Simulation summary

With GGA-PBE, we obtain for a neutral In vacancy in InN in F-43m (32-atom cell) a net spin magnetic moment per cell of 3.074 Bohr magnetons and a largest atomic spin magnetic moment of 0.590 Bohr magnetons.
With HSE, we obtain for a neutral P vacancy in In3PAs2 in P3m1 (24-atom cell) (remark: doubtful) a net spin magnetic moment per cell of 0.499 Bohr magnetons and a largest atomic spin magnetic moment of 0.048 Bohr magnetons.
Calculations on antimony replacing selenium (Sb_Se) (13-fold site) in La4Se3O4 in Amm2, orthorhombic (1 in 9) with GGA-PBEsol (remark: doubtful) yield a net spin magnetic moment per cell of 0.332 Bohr magnetons and a largest atomic spin magnetic moment of 0.059 Bohr magnetons.
Calculations on a neutral arsenic-site vacancy (V_As) in ordered AlP0.75As0.25 in P-4m2, tetragonal (under +1.5% of biaxial strain in the (001) plane, 32-atom cell) with LDA (remark: doubtful) yield a net spin magnetic moment per cell of 0.970 Bohr magnetons.
Calculations on Zn substituting for Al (site 4 of 4) in Al4Se3S in P3m1 (1 in 16) with LDA (remark: doubtful: the moment doesn't fit the electron count, so bands are partly filled on this k-mesh) yield a net spin magnetic moment per cell of 0.881 Bohr magnetons and a largest atomic spin magnetic moment of 0.169 Bohr magnetons.
With GGA-PBE, we obtain for carbon replacing nitrogen (C_N) in willemite-II Si3N4 (3.12% C) (remark: doubtful) a net spin magnetic moment per cell of 1 Bohr magnetons and a largest atomic spin magnetic moment of 0.372 Bohr magnetons.
With r²SCAN+D3(BJ), we obtain for Sb substituting for S (site 4 of 4) in WMoS4 in R3m (1 in 16) (remark: doubtful: the moment doesn't fit the electron count, so bands are partly filled on this k-mesh) a net spin magnetic moment per cell of 0.875 Bohr magnetons and a largest atomic spin magnetic moment of 0.163 Bohr magnetons.
With r²SCAN, we obtain for titanium replacing indium (Ti_In) (site 2 of 3) in ordered In0.5Al0.5As in P1, triclinic (1 in 6) a net spin magnetic moment per cell of 1 Bohr magnetons and a largest atomic spin magnetic moment of 0.833 Bohr magnetons.
Calculations on neutral antisite vanadium on the cobalt sublattice in vanadium cobalt silicide VCoSi in F-43m, cubic (24-atom cell) with WC yield a net spin magnetic moment per cell of 3.935 Bohr magnetons and a largest atomic spin magnetic moment of 1.099 Bohr magnetons.
With GGA-PBEsol, we obtain for N substituting for O (site 4 of 4) in MgCuO2 in P21/m (12.5% N) (remark: doubtful: the moment doesn't fit the electron count, so bands are partly filled on this k-mesh) a net spin magnetic moment per cell of 1.22 Bohr magnetons and a largest atomic spin magnetic moment of 0.469 Bohr magnetons.
Calculations on Bi substituting for Ti in TiSiC2 in P63mc (25% Bi) with TASK yield a net spin magnetic moment per cell of 1 Bohr magnetons and a largest atomic spin magnetic moment of 0.274 Bohr magnetons.
Calculations on germanium replacing phosphorus (Ge_P) in SD-Li2PNO2 (1 in 6) with r²SCAN yield a net spin magnetic moment per cell of 1 Bohr magnetons and a largest atomic spin magnetic moment of 0.469 Bohr magnetons.
With GGA-PBEsol, we obtain for antimony replacing lead (Sb_Pb) in cesium lead oxide Cs2PbO3 in Cmc21, orthorhombic (1 in 6) (remark: doubtful) a net spin magnetic moment per cell of 0.421 Bohr magnetons and a largest atomic spin magnetic moment of 0.045 Bohr magnetons.
With r²SCAN, we obtain for gallium replacing carbon (Ga_C) in lithium carbide LiC in Immm, orthorhombic (1 in 16) a net spin magnetic moment per cell of 1 Bohr magnetons and a largest atomic spin magnetic moment of 0.190 Bohr magnetons.
Calculations on arsenic replacing silicon (As_Si) (next to 4 Si) in GeSi2 in P3m1, trigonal (1 in 16) with SCAN (remark: doubtful: the moment doesn't fit the electron count, so bands are partly filled on this k-mesh) yield a net spin magnetic moment per cell of 0.636 Bohr magnetons and a largest atomic spin magnetic moment of 0.031 Bohr magnetons.
Calculations on Te substituting for As in a sheet of As (1 in 32) with GGA-PBE (remark: doubtful) yield a net spin magnetic moment per cell of 0.500 Bohr magnetons and a largest atomic spin magnetic moment of 0.083 Bohr magnetons.